Computed values

Crystal & Symmetry & Functional & Result & measured \\
\hline
Bi$_{3}$CuZr$_{5}$ & No. 193 & DFT-r2SCAN & high-frequency edge of the phonon DOS 245 1/cm; arithmetic mean of the phonon frequencies 134 1/cm; Debye temperature Θ$_{D}$ based on the mean phonon frequency ⟨ω⟩ 256 K; maximum phonon gap width Δω$_{max}$ 0 1/cm; zero-point energy 24.9 meV/atom; isochoric specific heat capacity (298 K) 0.188 J/g·K & - \\
F$_{6}$IrRu & No. 149 & DFT-r2SCAN & high-frequency edge of the phonon DOS 590 1/cm; maximum longitudinal phonon frequency at the Gamma point 590 1/cm; arithmetic mean of the phonon frequencies 318 1/cm; Debye temperature Θ$_{D}$ based on the mean phonon frequency ⟨ω⟩ 610 K; maximum phonon gap width Δω$_{max}$ 81 1/cm; zero-point energy 59.2 meV/atom & - \\
Ti2Rh & I4/mmm & DFT-r2SCAN & high-frequency edge of the phonon DOS 349 1/cm; arithmetic mean of the phonon frequencies 213 1/cm; Debye temperature Θ$_{D}$ based on the mean phonon frequency ⟨ω⟩ 409 K; maximum phonon gap width Δω$_{max}$ 0 1/cm; zero-point energy 39.7 meV/atom; isochoric specific heat capacity (298 K) 0.343 J/g·K & Ti2Rh (phase not stated): Debye temperature 478 K (calorimetric) \\
As$_{2}$OSSr$_{5}$ & No. 123 & r²SCAN+rVV10 & high-frequency edge of the phonon DOS 498 1/cm; maximum longitudinal phonon frequency at the Gamma point 436 1/cm; arithmetic mean of the phonon frequencies 143 1/cm; Debye temperature Θ$_{D}$ based on the mean phonon frequency ⟨ω⟩ 274 K; maximum phonon gap width Δω$_{max}$ 79 1/cm; zero-point energy 26.5 meV/atom & - \\
CaNb$_{2}$O$_{4}$ & No. 57 & DFT-r2SCAN & high-frequency edge of the phonon DOS 716 1/cm; maximum longitudinal phonon frequency at the Gamma point 716 1/cm; arithmetic mean of the phonon frequencies 382 1/cm; Debye temperature Θ$_{D}$ based on the mean phonon frequency ⟨ω⟩ 732 K; maximum phonon gap width Δω$_{max}$ 26 1/cm; zero-point energy 71.0 meV/atom & - \\
Fe$_{15}$Ir & No. 221 & DFT-r2SCAN & high-frequency edge of the phonon DOS 306 1/cm; arithmetic mean of the phonon frequencies 214 1/cm; Debye temperature Θ$_{D}$ based on the mean phonon frequency ⟨ω⟩ 410 K; maximum phonon gap width Δω$_{max}$ 0 1/cm; zero-point energy 39.7 meV/atom; isochoric specific heat capacity (298 K) 0.353 J/g·K & - \\
BaO$_{8}$P$_{2}$Th & No. 15 & DFT-r2SCAN & high-frequency edge of the phonon DOS 1148 1/cm; maximum longitudinal phonon frequency at the Gamma point 1148 1/cm; arithmetic mean of the phonon frequencies 451 1/cm; Debye temperature Θ$_{D}$ based on the mean phonon frequency ⟨ω⟩ 866 K; maximum phonon gap width Δω$_{max}$ 300 1/cm; zero-point energy 83.9 meV/atom & - \\
BaCuNa$_{2}$O$_{8}$V$_{2}$ & No. 15 & DFT-r2SCAN & high-frequency edge of the phonon DOS 938 1/cm; arithmetic mean of the phonon frequencies 345 1/cm; Debye temperature Θ$_{D}$ based on the mean phonon frequency ⟨ω⟩ 663 K; maximum phonon gap width Δω$_{max}$ 289 1/cm; zero-point energy 64.2 meV/atom; isochoric specific heat capacity (298 K) 0.568 J/g·K & - \\